DFT results

Task: estimate the LAK on r²SCAN geometries result for a Zn atom (bonded to 4 O and 1 H; to 4 O without the defect; 2.12 Å from the defect) at an O vacancy with one H 2.7 Å away (charge -1; as H on metal; the missing O was bonded to 4 Zn; the metals nearest to the vacant site are Zn at 1.6 Å, Zn at 1.7 Å, Zn at 1.7 Å, Zn at 2.8 Å and Zn at 3.1 Å) in In-Zn-O in the amorphous phase (In:Zn at. ratio 1:5) (remark: such values missed their lab check; a learned potential made the glass; metals trap two of the electrons, and in HSE06 such forms are almost never as stable as charge +1).
Answer: C_Q(⁶⁷Zn) 29.4 MHz

Task: estimate the LAK on r²SCAN geometries result for a Zn atom (bonded to 3 O; to 4 O without the defect; 1.66 Å from the defect) at an O vacancy (charge 0; the missing O was bonded to 2 Ga and 1 Zn; nearest metals Ga at 1.4 Å, Zn at 1.7 Å, Ga at 1.8 Å, Zn at 3.3 Å and Ga at 3.5 Å) in Ga-Zn-O in the amorphous phase (Ga:Zn at. ratio 2:1) (remark: such values missed their lab check; a learned potential made the glass).
Answer: C_Q(⁶⁷Zn) 14.6 MHz

Q: What does HSE06 on r²SCAN geometries give for a Zn atom (bonded to 4 O at 1.92 to 2.04 Å) in amorphous mixed oxide of indium, gallium and zinc in the atomic proportions 1:3:6 (defect-free, quenched sample 8) (remark: such values missed their lab check; a learned potential made the glass)?
A: The C_Q(⁶⁷Zn) is -18.1 MHz.

Q: What does LAK on r²SCAN geometries give for a Zn atom (bonded to 5 O; to 4 O without the defect; 2.52 Å from the defect) at interstitial H (charge -1; as a hydroxyl; nearest metals Zn at 2.4 Å, Zn at 2.5 Å, In at 2.9 Å, Zn at 3.0 Å and In at 3.1 Å) in amorphous In-Zn oxide (In:Zn = 1:2) (remark: such values missed their lab check; a learned potential made the glass; it may ionize in a larger cell; metals trap two of the electrons, and in HSE06 such forms are almost never as stable as charge +1; includes a lasting rearrangement of the glass)?
A: The C_Q(⁶⁷Zn) is 20.7 MHz.

Task: estimate the HSE06 on r²SCAN geometries result for a Zn atom (bonded to 4 O at 1.93 to 2.07 Å) in amorphous mixed oxide of indium, gallium and zinc in the atomic proportions 2:1:3 (defect-free, quenched sample 3) (remark: such values missed their lab check; a learned potential made the glass).
Answer: C_Q(⁶⁷Zn) 13.7 MHz

Task: estimate the LAK on r²SCAN geometries result for a Zn atom (bonded to 4 O; 3.36 Å from the defect) at an O vacancy holding one H (charge -1; as H on metal; the missing O was bonded to 4 Zn; nearest metals Zn at 1.6 Å, Zn at 1.7 Å, Zn at 1.7 Å, Zn at 2.2 Å and Zn at 3.5 Å) in Ga-Zn-O in the amorphous phase (Ga:Zn at. ratio 1:5) (remark: such values missed their lab check; a learned potential made the glass; metals trap two of the electrons, and in HSE06 such forms are almost never as stable as charge +1).
Answer: C_Q(⁶⁷Zn) -14.6 MHz

Task: estimate the LAK on r²SCAN geometries result for a Zn atom (bonded to 4 O; 3.91 Å from the defect) at an O vacancy holding one H (charge +1; as H on metal; the missing O was bonded to 2 Ga and 1 Zn; nearest metals Ga at 1.8 Å, Zn at 2.0 Å, Ga at 2.8 Å, Ga at 3.5 Å and Ga at 3.6 Å) in Ga-Zn-O in the amorphous phase (Ga:Zn at. ratio 1:1) (remark: such values missed their lab check; a learned potential made the glass; the sign means little, as η is near 1).
Answer: C_Q(⁶⁷Zn) 16.5 MHz